MoHCp(CO)3 adsorbed on Mo(110) precovered with 11.4 O per nm², 1.75 nm² cell by rev-vdW-DF2 (remark: this method missed its lab check on clean surfaces; a bond is so stretched that an adsorbate may be little more than its pieces; it may split as it lands; an adsorbed state may be short-lived; the layer has a lower arrangement that the search missed) -> coverage-induced change in adsorption energy from the clean surface (positive if weaker) 2.58 eV
SiH(CH₃)₃(ads) on Ru(0001) with an initial acetylacetonate coverage of 2.5 per nm², 1.59 nm² cell, acac: acetylacetonate by optB88-vdW//rev-vdW-DF2 (remark: the same calculation in rev-vdW-DF2 missed its lab check on clean surfaces; it may split as it lands; the clean surface's cell may differ in width) -> coverage-induced change in adsorption energy from the clean surface (positive if weaker) -0.15 eV